Calculated properties

Within r2SCAN+rVV10, U(C2O4)2·2H2O [C2/c] is found to have a local magnetic moment on U of 1.75 μB.

rhombohedral lead tin bromide Pb₃SnBr₈ [R3̄m] was studied in r2SCAN+rVV10, where its heat of formation equals -0.96 eV per atom.

Within r²SCAN, orthorhombic thorium chromium boride ThCr₂B₆ [Immm] is found to have a stiffness matrix element C44 of 247 GPa, a stiffness matrix element C55 of 243 GPa and a stiffness matrix element C66 of 242 GPa.

tetragonal intermetallic Ni₅Zn₂Sn [I4/mmm] was studied in r²SCAN, where its average QTAIM charge of Ni equals -0.20 e, its average QTAIM charge of Zn equals 0.22 e and its average QTAIM charge of Sn equals 0.54 e.

Within r²SCAN, orthorhombic hafnium tantalum carbide HfTaC [Pnma] is found to have a volume-normalized absorption cross section of a small nanosphere in water (400–700 nm) of 14 μm²/μm³ and a volume-normalized absorption cross section of a small nanosphere in water (700–1350 nm) of 5.9 μm²/μm³.

Within r²SCAN, hexagonal zirconium tantalum sulfide ZrTa₄S₈ [P6₃/mmc] is found to have a Ta–S nearest-neighbor distance of 2.45 Å and a Zr–S nearest-neighbor distance of 2.56 Å.

orthorhombic intermetallic Y₄MgZn₃ [Pmmm] was studied in r²SCAN, where its Fermi-level DOS projected onto Y 4d orbitals (per eV per Y atom) equals 1.48 and its Fermi-level DOS projected onto Zn 3d orbitals (per eV per Zn atom) equals 0.022.

Nb2Co2Pd [P4/mbm] was studied in r²SCAN, where its bulk modulus K equals 198 GPa.

Within r²SCAN, cubic intermetallic YAu₃ [Fm3̄m] is found to have a mean atomic volume of 20.1 A^3/atom.

tetragonal intermetallic HfNi₂Ir [P4/mmm] was studied in r²SCAN, where its saturation magnetisation μ_0M_s equals 0.11 T and its Fermi-level spin polarization equals -58 %.

orthorhombic potassium magnesium gold telluride KMgAuTe₂ [Cmme] was studied in r2SCAN+rVV10, where its effective mass of electrons along the crystallographic b axis equals 0.39 m0, its a-axis electron effective mass equals 0.55 m0 and its c-axis electron effective mass equals 0.61 m0.

orthorhombic tantalum vanadium phosphide TaVP [Pnma] was studied in r²SCAN, where its imaginary dielectric function ε2 (interband only) at 0.5 eV equals 99, its imaginary dielectric function ε2 (interband only) at 0.75 eV equals 62, its imaginary dielectric function ε2 (interband only) at 1 eV equals 40, its imaginary dielectric function ε2 (interband only) at 1.25 eV equals 26, its imaginary dielectric function ε2 (interband only) at 1.5 eV equals 24 and its imaginary dielectric function ε2 (interband only) at 2 eV equals 24.

Within r²SCAN, tetragonal intermetallic LaPdPtIn₂ [P4/nmm] is found to have a mean atomic volume of 22.9 A^3/atom.

orthorhombic strontium copper sulfide SrCu₂S₂ [Pnma] was studied in r²SCAN, where its hydrostatic pressure coefficient of the energy gap equals 39.0 meV/GPa, its calculated band-gap deformation potential dE_g/d ln V equals -3.09 eV, its calculated hydrostatic deformation potential of the lowest direct gap (dE/d ln V) equals -3.09 eV and its B equals 79.2 GPa.

hexagonal BaTiO₃ (barium titanium oxide) [P6₃/mmc] was studied in r²SCAN, where its Ti–O nearest-neighbor distance equals 1.97 Å and its Ba–O nearest-neighbor distance equals 2.88 Å.

C14H8S4 [P-1] was studied in r2SCAN+rVV10, where its electron effective mass equals 4.50 m0.